Within r2SCAN meta-GGA, CaZnPb (P6<sub>3</sub>mc) is found to have a volumetric mass density of 6.98 g/cc, a signed distance to the hull of all other phases (positive above) of -12 meV atom⁻¹, an E<sub>coh</sub> per atom of 2.62 eV atom⁻¹ and a DOS at the Fermi level of 0.10 per eV per atom.
PdInGaTe<sub>4</sub> (I-4) was studied in r²SCAN+rVV10, where its total (electronic + ionic) dielectric constant equals 14.7.
Within DFT (PBEsol), BeSnF<sub>4</sub> (Pmn2<sub>1</sub>) is found to have a volume per atom of 14.4 Å3/atom.
Within r2SCAN meta-GGA, IrAsS (Pmn2<sub>1</sub>) is found to have a volumetric mass density of 9.78 g/cc, a signed distance to the hull of all other phases (positive above) of 39 meV atom⁻¹ and an E<sub>coh</sub> per atom of 4.96 eV atom⁻¹. Experimentally, IrAsS (pyrite-type derivative) has a density of 10.23 g/cm³ (298 K, X-ray density).